Simulation summary

Compound & Space group & Case & Theory & Remark & Result \\
\hline
Al₂Si₂P₃Br₃ & P31m & - & r2SCAN & doubtful: it includes the strain energy of another functional's geometry & E_f -0.5 eV/atom \\
Nb4VGe3 & I4/mcm & (100) surface, 10.0 Å film & HSE06 & - & E_vac − E_F 4.2 eV \\
NaAuSe2 & P21/c & (010) surface, 8.4 Å film & HSE06 & - & theoretical minimum direct energy gap 0.845 eV \\
La₆GeSe₅ & C2/m & I on the Se site (site 3 of 3), substituted fraction x = 1/15 & HSE12s & - & average DOS within approximately ±0.4 eV of the Fermi level 0.407 states/eV per atom \\